## BiSbS2Te in Cm
mBJ results
remark: doubtful
directionally averaged hole effective mass (harmonic mean): 0.471 m_0

## monoclinic Hf2S3Se in Cm, free-standing 2D crystal, 1-layer slab
PBE+D3(BJ) results
directionally averaged hole effective mass (harmonic mean): 0.219 m_0

## monoclinic WMoO6 in Pm
r²SCAN results
remark: doubtful
directionally averaged hole effective mass (harmonic mean): 1.743 m_0

## beta-Sn3N4 in P63/m
r²SCAN results
remark: doubtful
directionally averaged hole effective mass (harmonic mean): 2.656 m_0

## tetragonal CaBiS2F in P4/nmm, free-standing 2D crystal, 1-layer slab
PBE+D3(BJ) results
directionally averaged hole effective mass (harmonic mean): 0.093 m_0

## r-BN, free-standing 2D crystal, thickness of 5 layers
rev-vdW-DF2 results
directionally averaged hole effective mass (harmonic mean): 1.079 m_0

## rhombohedral In2GaAlO6 in R3
vdW-DF-cx results
remark: doubtful
directionally averaged hole effective mass (harmonic mean): 1.601 m_0

## rhombohedral InAlS3 in R32
PBE results
directionally averaged hole effective mass (harmonic mean): 0.688 m_0
Hill shear modulus: 33.58 GPa
aggregate Young's modulus Y (VRH): 88.75 GPa
elastic stiffness constant C11: 137.7 GPa
elastic stiffness constant C12: 70.06 GPa
elastic stiffness constant C13: 49.29 GPa

## monoclinic Sc2InAl2N5 in Cm
PBE results
directionally averaged hole effective mass (harmonic mean): 0.563 m_0

## monoclinic ThTe3 in P21/m, free-standing 2D crystal, thickness of 2 layers
rVV10 results
directionally averaged hole effective mass (harmonic mean): 0.919 m_0

## monoclinic Mg4Cd2SSe2Te3 in Cm
GLLB-SC results
remark: doubtful
directionally averaged hole effective mass (harmonic mean): 0.541 m_0

## monoclinic MgCdCl4 in C2/m
LDA results
directionally averaged hole effective mass (harmonic mean): 1.403 m_0